HSE06 ΔSCF on r2SCAN+rVV10 geometries predicts that a C atom (in C2H6AlCl; bonded to 3 H and Al; one of 2 alike) of reacted AlMe2Cl (turned into C2H6AlClF (with F from the slab, on Si)) on fully F-covered Si(111) (one terminal F per top Si) (adsorbed at a surface density of 0.87 × 10¹⁴ per cm²) (remark: its lab check passed, but had no case like this; an idealized termination; other products may be lower) has a C 1s binding energy (referenced to the vacuum level of the adsorbate-free surface, calibrated to one measured line) of 289.15 eV. r2SCAN ΔSCF on r2SCAN+rVV10 geometries predicts that a C atom (in C4H10Al; bonded to 2 H, C and Al) of reacted AlEt3 (split into C4H10Al (on Hf and O) and C2H5 (on Hf)) on bare monoclinic HfO2(001) (coverage 0.95 per nm²) (remark: its lab check passed, but had no case like this; the surface is metastable, as it has a lower form; other products may be lower) has a C 1s binding energy (referenced to the vacuum level of the adsorbate-free surface, calibrated to one measured line) of 288.81 eV. PBEsol ΔSCF on r2SCAN+rVV10 geometries predicts that a C atom (bonded to O, and to Ga of the surface) of intact adsorbed CO on clean (110)-oriented GaAs surface (adsorbed at a surface density of 0.74 × 10¹⁴ per cm²) (remark: its lab check passed, but had no case like this; less sure, as electrons probably drifted into a level that the hole pulls down) has a C 1s binding energy (referenced to the vacuum level of the adsorbate-free surface, calibrated to one measured line) of 292.01 eV. RPBE ΔSCF on r2SCAN+rVV10 geometries gives a C atom (in C2H6N; bonded to 3 H and N; C-N 1.45 Å) of the adsorbed product of the step Hf(NMe2)3* → Hf(NMe2)2* + NMe2* (earlier: Hf(NMe2)4 dissociates at its bond to NMe2) on clean (100)-oriented TiN surface (adsorbed at a surface density of 0.86 × 10¹⁴ per cm²) (remark: its lab check passed, but had no case like this; the program warned about the relaxation's electronic state; the product may have lower forms; the hole is probably overscreened in this small cell) a C 1s binding energy (referenced to the Fermi level, calibrated to one measured line) of 285.27 eV.